compound  symmetry  case  functional  remark  result
amorphous multicomponent oxide with In, Ga and Zn cations in a mole ratio of 1:3:6  -  O atom (bonded to 1 In, 1 Ga and 2 Zn; 3.05 Å from the defect) at an O vacancy holding two H (charge +2; as one H on metal and a hydroxyl; the missing O was bonded to 3 In and 1 Zn; nearest metals In at 2.2 Å, In at 2.4 Å, Zn at 2.5 Å, In at 3.1 Å and In at 3.2 Å)  HSE06 on r²SCAN geometries  such values missed their lab check; a learned potential made the glass  C_Q (e²qQ/h) of ¹⁷O 1.99 MHz
gaseous AlH(OtBu)  -  name: (tert-butoxo)hydridoaluminium  binary-encounter-Bethe (BEB) theory on G0W0 levels//ωB97X-D3(BJ)  not checked against measurements  ⟨σ$_{ion}$ v⟩ for Maxwellian electrons at kT_e = 2 eV 6e-16 m³/s; ⟨σ$_{ion}$ v⟩ for Maxwellian electrons at kT_e = 3 eV 4.1e-15 m³/s; ⟨σ$_{ion}$ v⟩ for Maxwellian electrons at kT_e = 5 eV 2.5e-14 m³/s; ⟨σ$_{ion}$ v⟩ for Maxwellian electrons at kT_e = 10 eV 1.2e-13 m³/s
O vacancy near the amorphous SiO$_{2}$/β-Ga$_{2}$O$_{3}$(-201) interface  -  6.1 Å into the β-Ga$_{2}$O$_{3}$ layer from interface 1, site with 4 gallium neighbours  DFT (r2SCAN)  one site in one model; shallow levels aren't counted  stable defect charge with Fermi energy at the valence band top of β-Ga$_{2}$O$_{3}$ 2 e; stable charge with the Fermi level at the CBM of β-Ga$_{2}$O$_{3}$ 0.00 e
monoclinic HfO$_{2}$ (-111) surface after fluorination (18.3 × 10¹⁴ F atoms/cm²)  -  C atom (bonded to 3 H and S) of intact adsorbed MeSH, θ = 0.76 nm⁻²  r²SCAN+rVV10  the surface is metastable, as it has a lower form; a bond of the surface opens  bond distance R(C–H) 1.09 angstrom; bond distance R(C–S) 1.82 angstrom; vertical position with respect to the top non-H surface atom prior to adsorption 1.3 angstrom
amorphous indium gallium oxide with an atomic In:Ga ratio of 1:2  -  O atom (bonded to 3 In and 1 Ga at 1.86 to 2.39 Å), defect-free quenched configuration #4  LAK on r²SCAN geometries  such values missed their lab check; a learned potential made the glass  C_Q (e²qQ/h) of ¹⁷O 2.89 MHz
Pt diffusion along the coincidence interface of Rh(111) with O-terminated α-quartz SiO$_{2}$(0001)  -  13:4 lattice match, 13.9° rotation, strains of -1.5% and -1.5% in SiO$_{2}$  DFT (r2SCAN)  this method missed its lab check; an idealized interface  ΔE$_{seg}$ (reference: most stable solute site in bulk Rh, negative = segregation favored) -0.14 eV
N1 Ta1  P-6m2, hexagonal  vacancy-mediated osmium diffusion, N-site substitutional–vacancy pair, vacancy also on the N site  DFT (r2SCAN)  this method missed its lab check; may not be converged with the cell's size  activation energy of diffusion at a fixed vacancy concentration 1.57 eV
Y,Cl-codoped t-ZrO$_{2}$ (P42/nmc) with 6.25% Y on the cation sublattice and 3.12% Cl on the anion sublattice  -  fully relaxed, single Zr$_{30}$Y$_{2}$O$_{62}$Cl$_{2}$ SQS  r²SCAN+rVV10  not checked against measurements; the tetragonal cell is distorted, and is tetragonal only on average  average high-frequency dielectric constant ε$_{∞}$ 5.03
C  Fd-3m  Cl on C's site, net spin 3 μB at charge 0 and 2 μB at charge -1  HISS  the spin is unsure; such values missed their lab check  E$_{em}$ for electron capture at q = 0 (vertical, if radiative) 0.96 eV; vertical photoionization energy for electron emission from charge state -1 1.94 eV; vertical photoluminescence energy for hole capture at charge -1 4.08 eV; vertical valence-band-to-defect transition energy, initial charge 0 5.06 eV
a-Ga$_{2}$O$_{3}$  -  Ga atom (with a share of the trapped electrons; neighbours O at 1.89, 2.02, 2.10 and 2.10 Å; nearest metal Ga at 2.54 Å; 1.51 Å from the defect) at an O vacancy holding one H (charge -1; as H on metal; the missing O was bonded to 3 Ga; nearest metals Ga at 1.4 Å, Ga at 1.5 Å, Ga at 2.6 Å, Ga at 2.8 Å and Ga at 3.4 Å)  HSE06 ΔSCF on r²SCAN geometries  not checked against measurements; a learned potential made the glass; the structure isn't a minimum in HSE06; metals trap two of the electrons; without the cell's charged background, about 0.2 eV higher per unit of positive charge  ΔBE(Ga 2p) relative to the Ga mean in the defect-free film -0.51 eV
scission of surface-bound CCH$_{2}$CHCCCHCHC into surface-bound CH$_{2}$CHCCCHCHC and a carbon adatom on Ir(100)  -  -  r²SCAN+rVV10//rev-vdW-DF2  not checked against measurements  ΔE$_{rxn}$ (species adsorbed separately) -0.39 eV
shorted parallel-plate capacitor made of (0001)-oriented WZ Al$_{0.67}$Sc$_{0.33}$N and (111)-oriented, titanium-terminated TiN electrodes  -  8 cation planes thick, ordered alloy with zigzag chains of the rarer cation, rock-salt TiN strained to fit the film, single domain, with Al in place of the metal of the electrode's first plane at its top interface, polarized toward the top interface  r²SCAN+rVV10  not checked against measurements; the electrode is strained by up to 5.6%  internal electric field along the film normal (positive along the polarization) 5.6 MV/cm
beta-Si$_{3}$N$_{4}$  -  $\mathrm{v_{N}}$–$\mathrm{C_{N}}$ complex, on N bonded to 3 Si at 1.74 Å on average and N bonded to 3 Si at 1.74 Å on average, magnetization 0 μB per cell at charge -2 and 1 μB per cell at charge -3  HISS  the pair isn't bound at some charges; such values missed their lab check  vertical photoionization energy for electron emission from charge state -3 1.36 eV; vertical photoluminescence energy for hole capture at charge -3 5.27 eV
B diffusion along the Σ11 (332)[1-10] symmetric tilt grain boundary in bcc W  -  -  DFT (r2SCAN)  this method missed its lab check  ΔE$_{seg}$ (reference: most stable solute site in bulk W, negative = segregation favored) -2.97 eV
isolated Pd adatom on an unsupported 1T-ZrSe$_{2}$ monolayer  -  -  hybrid DFT (HSE06)  the carrier is lower when delocalised; one charge is never the lowest in HSE06 (negative U); such values missed their lab check  double donor level (2+/1+) above E$_{v}$ -0.27 eV; double donor level (2+/1+) below E$_{c}$ 1.47 eV; vacuum-referenced (+2/+1) charge transition level -6.44 eV
α-cristobalite SiO$_{2}$(101) with a single-silanol density of 4.9 nm⁻²  -  band of the antisymmetric C-H stretch of CH3 bonded to C (8 modes per cell) at the reacting site after the step O-SiMe3* + [AlMe2(OiPr)]2 → O-Al2Me3(OiPr)2* + SiMe4 (earlier: SiMe3(NMe2) binds at O-H and loses NMe2 as HNMe2), 1.6 nm² surface cell  DFT-PBEsol  such values missed their lab check in r2SCAN+rVV10; the product may have lower forms  intensity-weighted centroid of the harmonic frequencies 3036 cm^-1
gas-phase oxidative addition Ru(acac)2(CO) + SiH2Cl2 → RuH(SiHCl2)(acac)2(CO)  -  acac: acetylacetonate  collision-limit rate theory on r²SCAN-D4//ωB97X-D3(BJ)  the same calculation in ωB97M-V missed its lab check on rates; no saddle was found, and the real rate may be far lower; may be far slower at low pressure; a second search found a slower path, over a saddle; the bond is only partly broken in the product  log10 of an upper bound on the high-pressure-limit rate coefficient in cm³ molecule⁻¹ s⁻¹ at 100 °C -9.6; log10 of an upper bound on the high-pressure-limit rate coefficient in cm³ molecule⁻¹ s⁻¹ at 200 °C -9.5; log10 of an upper bound on the high-pressure-limit rate coefficient in cm³ molecule⁻¹ s⁻¹ at 300 °C -9.5; log10 of an upper bound on the high-pressure-limit rate coefficient in cm³ molecule⁻¹ s⁻¹ at 400 °C -9.5
boron impurity at a Σ13 (320)/[001] symmetric tilt grain boundary in face-centered cubic copper  -  at interstitial sites, 4.34 atoms nm⁻² of solute  LAK + Landauer transport  the same calculation in r2SCAN missed its lab check on pure metals' clean boundaries; may not be converged  Δγ$_{GB}$ (specific resistance change from the clean GB) 0.217 fΩ m²; ASR (area-specific resistance) 0.337 fΩ m²; mean reflection coefficient for electrons 28.1 %; specific Landauer conductance (per unit area) 0.8349 ×10¹⁵ S/m²
HfO$_{2}$:(Gd,F) in the polar Pca2₁ phase, 12.5% cation-site Gd and 6.25% anion-site F  -  fully relaxed, one Hf$_{28}$Gd$_{4}$O$_{60}$F$_{4}$ special quasirandom structure (SQS), single-domain, x_1 along the long axis and x_3 along P, with P referenced to fluorite  hybrid DFT (HSE06)  not checked against measurements  elastic stiffness constant C$_{11}$ 359 GPa; elastic stiffness constant C$_{22}$ 387 GPa; elastic stiffness constant C$_{33}$ 384 GPa; elastic stiffness constant C$_{23}$ 131 GPa; elastic stiffness constant C$_{13}$ 111 GPa; elastic stiffness constant C$_{12}$ 139 GPa
gas-phase ligand exchange between Rh(CH$_{2}$CHCH$_{2}$)(CO)$_{2}$ and GeH$_{4}$ to form RhH(CO)$_{2}$ and GeH$_{3}$CH$_{2}$CHCH$_{2}$  -  -  ωB97M-V//ωB97X-D3(BJ)  -  quantum tunnelling correction factor at 100 °C from the Eckart model for the highest transition state 1; quantum tunnelling correction factor at 200 °C from the Eckart model for the highest transition state 1; quantum tunnelling correction factor at 300 °C from the Eckart model for the highest transition state 1; quantum tunnelling correction factor at 400 °C from the Eckart model for the highest transition state 1
Pd1 Si1  Pnma, orthorhombic  unsupported Ø 0.99 nm nanowire with [010] axial orientation, made, 18 atoms/cell, cell formula Pd$_{9}$Si$_{9}$  DFT (r2SCAN)  -  Fermi-level DOS per atom 0.313 states/(eV atom)
amorphous multicomponent oxide with In, Ga and Zn cations in a mole ratio of 2:3:1  -  O atom (bonded to 3 Ga; 3.32 Å from the defect) at an O vacancy holding one H (charge -1; as H on metal; the missing O was bonded to 1 In, 2 Ga and 1 Zn; nearest metals Zn at 1.6 Å, Ga at 2.0 Å, Ga at 2.1 Å, In at 2.5 Å and Ga at 2.9 Å)  DFT (r2SCAN)  not checked against measurements; a learned potential made the glass; it may ionize in a larger cell; metals trap two of the electrons, and in HSE06 such forms are almost never as stable as charge +1; without the cell's charged background, about 0.2 eV higher per unit of positive charge; with the core hole its sign may differ  initial-state O 1s binding energy relative to the average for oxygen in the defect-free film 0.31 eV; ΔE$_{B}$(O 1s, initial state) with respect to the same site in the defect-free cell 0.10 eV
HfSiO$_{4}$/Si(001) interface with a nearby oxygen vacancy  -  HfSiO$_{4}$/Si(001) interface 1 (upper Si face), 5.6 Å into the a-HfSiO$_{4}$, site coordinated by 1 Hf and 1 Si  TASK  one site in one model; shallow levels aren't counted  stable charge state throughout the Si band gap 0.00 e
Mo  Im-3m, cubic  randomly distributed F_Mo substitutional defects, mean over directions with stationary atoms, 12.0 defects for every 100 sites of the host lattice  PBEsol + Kubo-Greenwood  the lattice partly rebuilt itself on relaxing  residual resistivity ρ$_{0}$ 85.9 μΩ cm; concentration-normalised residual resistivity of the defects 7.2 μΩ cm per % of sites
aqueous cleavage of the Si-O bond of Si(CH3)2-O in the ring Si(CH3)2O(SiH2O)3 (a cluster model of a low-k organosilicate) by HF with H3O⁺  -  3 additional explicit water molecules, 1 M preassociated etchant, direct pathway without adduct formation  PBE0-D3(BJ)/SMD//B3LYP-D4  this method missed its lab check  ΔG(separated reactants → reactant complex) at 25 °C 27.1 kJ mol⁻¹; free energy of activation for Si–F bond formation with Si–O bond cleavage and 3 hydrogen transfers at 25 °C, measured from the isolated reactants 92.9 kJ mol⁻¹; G$_{rel}$ of the product complex (25 °C, reference: infinitely separated reactants) 14.7 kJ mol⁻¹
V_O–2F complex near the interface of m-HfO$_{2}$(001) on a-SiO$_{2}$  -  0.6 Å into the a-SiO$_{2}$ from interface 1  hybrid DFT (HSE06)  one site in one model; this method missed its lab check  trap level E$_{t}$(0/-2) above E$_{V}$ of monoclinic HfO$_{2}$ 5.30 eV
one chlorine atom introduced into the amorphous Ta$_{50}$Si$_{20}$N$_{30}$ structure  -  in one cell, at the highest saddle of the easiest endless path, with nearby atoms Ta 2.24, Si 2.40, Ta 2.41, N 2.51, Ta 2.54 Å away  DFT (r2SCAN)  a learned potential made the glass; no mode is imaginary here, as the unstable one also moves the host  Cl vib. freq. (lowest of 3, fixed host) 148 cm^-1; vibrational wavenumber of Cl in the frozen host (intermediate of three modes) 312 cm^-1; vibration frequency of the stiffest of the three chlorine modes in a static host 486 cm^-1
reaction 1/2 [Cu(Me-amd)]2(g) + 2 [AlH(CH3)2]2(g) → CuAl(s) + Al(Me-amd)(CH3)2(g) + 2 Al(CH3)3(g) + 2 H2(g)  -  Me-amd: N,N'-dimethylacetamidinate  optB88-vdW//rev-vdW-DF2  this method missed its lab check, putting depositions too far uphill  electronic energy of reaction -0.93 eV; reaction free energy at 200 °C with each gas at 1 bar -2.81 eV; reaction free energy at 300 °C with each gas at 1 bar -3.17 eV; reaction free energy at 400 °C with each gas at 1 bar -3.53 eV
clean MgO(100) after replacing O with 2 F at 2.8 nm⁻²  -  recoil ejection of MgF from the surface, kick along the outward normal to the group MgF as a whole with ligands that it shared with its neighbours, which has 3 Mg-F and 1 F-Mg bonds to the surface and whose Mg is outermost, 1.41 nm² cell at 0 K, one trajectory after a recoil of 15.66 eV  r²SCAN molecular dynamics  -  magnetization integrated over the atomic spheres of the MgF at 6.51 fs 0.00 μ_B; magnetization integrated over the atomic spheres of the MgF at 13.23 fs 0.00 μ_B; magnetization integrated over the atomic spheres of the MgF at 20.01 fs 0.00 μ_B; magnetization integrated over the atomic spheres of the MgF at 26.69 fs 0.00 μ_B; magnetization integrated over the atomic spheres of the MgF at 35.38 fs 0.00 μ_B; magnetization integrated over the atomic spheres of the MgF at 44.93 fs 0.00 μ_B
aqueous conversion of [Pb(H3SiO4)2(H2O)2] (distorted seesaw, singlet, ligand bound by 2 O, protonated at O ×6) to [Pb(H3SiO4)2(H2O)] (trigonal pyramidal, singlet, ligand bound by 2 O, protonated at O ×6)  -  balanced by liquid water; ligand, in any protonation state: silicate  LC-ωPBE-D3(BJ)/SMD//B3LYP-D4 with no outer waters  not checked against measurements  standard Gibbs free energy change at 25 °C -15.3 kJ mol⁻¹
fluorinated ZnO(10-10) (wurtzite) with F at 11.9 per nm²  -  surface Zn atom (bonded to 2 F and O, and to Cl of the adsorbate; 1.2 Å below the adsorbate-free surface's top heavy atom) beside reacted SiMe3Cl (split into C3H9Si (on F) and Cl (on Zn)), θ = 0.75 nm⁻²  r²SCAN ΔSCF on r²SCAN+rVV10 geometries  its lab check passed, but had no case like this; the surface is metastable, as it has a lower form; other products may be lower  Zn 2p3/2 BE shift from the substrate signal 0.79 eV; initial-state contribution to the Zn 2p3/2 core-level shift relative to the substrate peak 0.08 eV; final-state relaxation term in BE(Zn 2p3/2) − BE(substrate Zn 2p3/2) 0.71 eV
amorphous multicomponent oxide with In, Ga and Zn cations in a mole ratio of 5:1:6  -  O atom (bonded to 3 In and 1 Zn; 3.97 Å from the defect) at interstitial H (charge +1; as a hydroxyl; nearest metals In at 2.5 Å, In at 2.6 Å, In at 2.7 Å, Ga at 2.7 Å and Zn at 3.0 Å)  LAK on r²SCAN geometries  such values missed their lab check; a learned potential made the glass  C_Q (e²qQ/h) of ¹⁷O -2.24 MHz